PBEsol on HSE06 geometries gives a Tc substitutional on Ga in indium gallium zinc oxide (InGaZnO₄) in P2/m, #10 (Ga and Zn ordered in rows, charge +1, spin 3/2, about Cs symmetry, nucleus: Tc with 5 O at 1.89 to 2.09 Å, part of the defect and with the most spin) (remark: not checked against measurements) a quadrupole coupling eQVzz/h of ⁹⁹Tc of -51.1 MHz.